Calculations on orthorhombic Bi2Se3 in Pnma with r²SCAN+rVV10 yield a total magnetic moment per atom of 0.00 μ_B/atom.

With DFT (PBE), we obtain for rhombohedral Mn₃GeC in R-3m a total magnetic moment per atom of 0.00 μ_B/atom.

With r²SCAN+rVV10, we obtain for tetragonal HoZrSb in I4/mmm (remark: 4f moments left out) a total magnetic moment per atom of 0.00 μ_B/atom.

Calculations on monoclinic BaPd₂As₂ in C2/m with r²SCAN+rVV10 yield a total magnetic moment per atom of 0.00 μ_B/atom.

With r2SCAN meta-GGA, we obtain for tetragonal NaCaAs in P4/nmm a total magnetic moment per atom of 0.00 μ_B/atom.

With vdW-DF3-opt2, we obtain for orthorhombic Hg(NH₂)Br in Pmma a total magnetic moment per atom of 0.00 μ_B/atom.

With r²SCAN+rVV10, we obtain for monoclinic Sr₃Al₂As₄ in C2/c a total magnetic moment per atom of 0.00 μ_B/atom.

With r2SCAN meta-GGA, we obtain for Th2Cu in I4/mcm a total magnetic moment per atom of 0.00 μ_B/atom.